First-principles data

crystal	system	theory	remark	result
amorphous Ti38Hf31Si25Ta6 oxide	-	r2SCAN	a learned potential made the glass	static dielectric constant 16.859
amorphous Hf39Zr36La25 oxide	-	r2SCAN+rVV10	a learned potential made the glass	Cahill-Pohl minimum thermal conductivity at 300 K 0.90 W/(m K); Cahill-Pohl minimum thermal conductivity at high temperature 1.0 W/(m K); longitudinal speed of sound 5.06 km/s; transverse speed of sound 2.57 km/s
amorphous Sn46Zn22In16W16 oxide	-	r2SCAN with HSE06's shift	a learned potential made the glass	theoretical Tauc gap 3.178 eV; refractive index at 633 nm 2.055
melt-quenched amorphous Zr₀.₅₄Hf₀.₃₈Ba₀.₀₈OxNy (N/(N+O) = 0.5)	-	r2SCAN+rVV10	a learned potential made the glass; this method failed its lab check; its conductivities tend to be low	Allen-Feldman thermal conductivity (100 K) 0.403 W/(m K); Allen-Feldman thermal conductivity (150 K) 0.552 W/(m K); Allen-Feldman thermal conductivity (200 K) 0.663 W/(m K); Allen-Feldman thermal conductivity (250 K) 0.743 W/(m K); Allen-Feldman thermal conductivity (400 K) 0.872 W/(m K); Allen-Feldman thermal conductivity (500 K) 0.911 W/(m K)
melt-quenched amorphous Al₀.₇₃Zr₀.₂₇O₁.₆₃₅	-	r2SCAN+rVV10	a learned potential made the glass	density 3.982 g/cm³; Young's modulus 154.045 GPa; mean coordination of the cations 5.117; mean bond length 1.920 Å; formation energy -3.348 eV/atom
melt-quenched amorphous S₉Sb₁₁Se₁₁Te₆₉	-	r2SCAN+rVV10	a learned potential made the glass; this method failed its lab check; its conductivities tend to be low	Allen-Feldman thermal conductivity (100 K) 0.138 W/(m K); Allen-Feldman thermal conductivity (150 K) 0.143 W/(m K); Allen-Feldman thermal conductivity (200 K) 0.145 W/(m K); Allen-Feldman thermal conductivity (250 K) 0.146 W/(m K); Allen-Feldman thermal conductivity (400 K) 0.147 W/(m K); Allen-Feldman thermal conductivity (500 K) 0.147 W/(m K)
melt-quenched amorphous Zn₀.₃₈Sn₀.₃₇In₀.₂₅O₁.₄₉₅	-	r2SCAN+rVV10	a learned potential made the glass	Cahill-Pohl minimum thermal conductivity at 300 K 0.93 W/(m K); Cahill-Pohl minimum thermal conductivity at high temperature 1.0 W/(m K); longitudinal speed of sound 5.05 km/s; transverse speed of sound 2.54 km/s
amorphous In80Si20 oxide	-	r2SCAN+rVV10	a learned potential made the glass	density 5.97 g/cm³
melt-quenched amorphous Sn₀.₇₄Zn₀.₁₇Ge₀.₀₉O₁.₈₃	-	r2SCAN+rVV10	a learned potential made the glass	density 6.253 g/cm³; Young's modulus 105.370 GPa; mean coordination of the cations 5.583; mean bond length 2.042 Å; formation energy -1.710 eV/atom
amorphous Hf62Y23Zr15 oxide	-	r2SCAN with HSE06's shift	a learned potential made the glass	theoretical Tauc gap 5.429 eV; refractive index at 633 nm 2.072
melt-quenched amorphous O₀.₅₇₁₄Al₀.₂₈₅₇Mg₀.₁₄₂₉	F substitutional on O (F_O), site-averaged, E_F − E_VBM = 0, reservoirs: F₂ molecules and O₂ molecules	HSE06	this method failed its lab check; a learned potential made the glass; the carrier often lies away from the defect	formation energy (charge -1) 6.30 eV
amorphous SnO2	P on O's site, mean over sites	r2SCAN	the same calculation in HSE06 failed its lab check; a learned potential made the glass	transition level above valence band (+1/-1) 2.31 eV